Computed values

Formula & Case & Theory & Remark & Result \\
\hline
Si(110)/SiO2/HfO2 stack & mean line of the regular Si atoms inside the amorphous SiO2 on the channel's upper face in a stack & HSE06 ΔSCF & one small model of the interface; includes this model's interface dipole & silicon 2p photoelectron binding energy E_b below the Si valence-band top, calibrated to one experimental reference line 102.49 eV \\
SiO2 film on the Si(001) substrate in model 2 & mean line of the regular Si atoms inside the Si in a stack & HSE06 ΔSCF & one small model of the interface & silicon 2p photoelectron binding energy E_b below the Si valence-band top, calibrated to one experimental reference line 99.14 eV \\
SiO2 on 3C-SiC(001) & mean line of the regular Si atoms inside the amorphous SiO2 in a stack & r2SCAN ΔSCF on HSE06 geometries & one small model of the interface; includes this model's interface dipole & core-level Si 2p binding energy (from the valence band maximum of 3C-SiC, calibrated to one measured line) 102.07 eV \\
Si0.75Ge0.25(110)/SiO2 heterostructure with the Si0.75Ge0.25 epitaxially strained to Si & mean line of the regular Si atoms inside the amorphous SiO2 in a stack & HSE06 ΔSCF & one small model of the interface; includes this model's interface dipole & Si 2p CEBE relative to E_v of Si0.75Ge0.25, calibrated using a single measured line 103.31 eV \\
W(110)/amorphous SiO2/W(110) with an excess of 1.8 O atoms nm⁻² & Si atom (bonded to 4 O at 1.60 to 1.65 Å; 3.3 Å into the amorphous SiO2 from the electrode's outer plane) in a stack & PBEsol ΔSCF on r2SCAN geometries & atoms' shifts narrowly missed their lab check; one small model of the interface; the stack has a lower, rebuilt form; the oxide's binding energies are probably too high & Si 2p BE (vs. E_F, calibrated to one measured line) 102.90 eV \\